Crystal & Symmetry & System & Theory & Surface energy γ [J m-2] \\
\hline
Zr2CdAl & P4/mmm & (110) surface & r2SCAN & 1.55 \\
Nb3Mo & Fm-3m & (210) surface & r2SCAN & 2.66 \\